formula & space group & system & theory & remark & result \\
\hline
BN (boron nitride) & F-43m & (1 1 0) surface, film thickness 5.1 Å & RPBE & doubtful: it includes the strain energy of another functional's geometry & surface energy 2.42 J/m² \\
wurtzite boron phosphide & P6_3mc & As on the P site, 1 out of 18 & DFT (PBE) & - & lattice parameter along the a axis 3.211 Å; unit-cell parameter c 5.323 Å; average distance from the dopant site to its 4 nearest neighbors 2.051 Å; relative change in volume per atom 0.943 % \\
In2AlPAs2 & Imm2 & (0 1 0) surface, film thickness 6.2 Å & r2SCAN meta-GGA & - & ionization energy 5.25 eV \\
1T-SnSSe & - & atomically thin sheet, layer count 2 & r²SCAN+rVV10 & - & calculated E_g^dir 1.526 eV \\
WMoVS6 & Cm & atomically thin sheet, number of layers: 1 & rev-vdW-DF2 & - & ΔH_f -0.93 eV/atom \\
TiWV2Ge8 & C222 & - & DFT (PBE) & - & mean bond length at the W site for 10-fold coordination 2.763 Å \\
Cu2Al3 & P-3m1 & - & DFT (PBE) & - & DOS within ~0.2 eV of E_F 0.277 states/eV per atom \\
Ag5In3 & P-3m1 & - & PET-OMat-S (machine-learned potential) & - & volume 21.2 A^3/atom \\
ordered AlP0.5As0.5 & P-4m2 & neutral P vacancy, 32-atom supercell & DFT (PBEsol) & - & total spin magnetic moment of the cell 0.983 μ_B; maximum atom-resolved spin moment 0.036 μ_B \\
ordered InP0.25As0.25Sb0.5 & Cm & Si on the Sb site (site 2 of 2), ε_biaxial = +3%, strain plane (001) in the ordered-cell basis, Si doping level 12.5% & r2SCAN meta-GGA & - & DOS within ~0.4 eV of E_F 0.117 states/eV per atom \\
A-type yttrium oxide & - & (0001) surface, film thickness 11.8 Å & DFT (PBE) & - & ionization energy 6.32 eV \\
MgPtO2 & R-3m & neutral Pt vacancy, 28-atom cell, chemical potentials of the pure elements & PET-OMat-S (machine-learned potential) & - & formation energy 3.49 eV \\